Computed values

Crystal & Symmetry & System & Functional & Remark & Result \\
\hline
TiSnS3Se & P3m1 & neutral Sn interstitial, 24-atom cell, from the pure elements & MACE-MPA-0+D3(BJ) (machine-learned potential) & doubtful: the cells may differ in a second way, such as a distortion that only some of them made, so their differences needn't come from the stated change & defect formation energy -0.2 eV \\
copper thallium telluride Cu2TlTe2 & I4/mmm & silver on the copper site, 1 in 10 & DFT-LDA & doubtful: it includes the strain energy of another functional's geometry & substitution energy 0.2 eV \\